We ran r2SCAN+rVV10//rev-vdW-DF2 on solid Ga(iPr-amd)3 (molecular crystal, space group R3, 1 formula unit per primitive cell, hypothetical packing copied from the In analogue, an ordered model of a disordered crystal) (remark: the same calculation in rev-vdW-DF2 missed its lab check on differences between like compounds; melting and decomposition are ignored) and found that its decadic logarithm of the saturation pressure p_sat in Pa at 25 °C is -7.1, its decadic logarithm of the saturation pressure p_sat in Pa at 125 °C is -0.7, its decadic logarithm of the saturation pressure p_sat in Pa at 175 °C is 1.5, its decadic logarithm of the saturation pressure p_sat in Pa at 225 °C is 3.2 and its temperature for a sublimation pressure of 1 Torr is 466 K.
When solid Ni(C12H28NP2STe)2 (C12H28NP2STe has SMILES CC(C)P(=S)(N=P([Te-])(C(C)C)C(C)C)C(C)C) (molecular solid, space group: P1̄, formula units per primitive cell: 1) is calculated with r2SCAN-D4//rev-vdW-DF2 (remark: the same calculation in rev-vdW-DF2 missed its lab check on differences between like compounds; melting and decomposition are ignored; this method overstates metal-organics' vapor pressures, on average over tenfold), the decadic logarithm of the saturation pressure p_sat in Pa at 25 °C is -13.4, the decadic logarithm of the saturation pressure p_sat in Pa at 300 °C is 3.1, the decadic logarithm of the saturation pressure p_sat in Pa at 350 °C is 4.5, the decadic logarithm of the saturation pressure p_sat in Pa at 400 °C is 5.7 and the temperature for a sublimation pressure of 1 Torr is 544 K.
When solid CH3GeNO (SMILES O=C=[N][GeH3]) (molecular crystal in the Pnma structure, primitive cell containing 4 formula units) is calculated with r2SCAN-D4//rev-vdW-DF2 (remark: the same calculation in rev-vdW-DF2 missed its lab check on differences between like compounds; melting and decomposition are ignored), the decadic logarithm of the saturation pressure p_sat in Pa at -125 °C is -3.1, the decadic logarithm of the saturation pressure p_sat in Pa at -75 °C is 1.4, the decadic logarithm of the saturation pressure p_sat in Pa at -25 °C is 4.0, the decadic logarithm of the saturation pressure p_sat in Pa at 25 °C is 5.7 and the temperature for a sublimation pressure of 1 Torr is 210 K.
We ran rev-vdW-DF2 on solid-phase CdCl₂ (layered structure, space group R-3m, 1 formula unit per primitive cell) (remark: this method missed its lab check on differences between like compounds; melting and decomposition are ignored; this functional's sublimation energies depend on the pseudopotentials) and found that its decadic logarithm of the saturation pressure p_sat in Pa at 25 °C is -13.9, its decadic logarithm of the saturation pressure p_sat in Pa at 400 °C is 1.3, its decadic logarithm of the saturation pressure p_sat in Pa at 450 °C is 2.2, its decadic logarithm of the saturation pressure p_sat in Pa at 500 °C is 2.9 and its temperature for a sublimation pressure of 1 Torr is 720 K.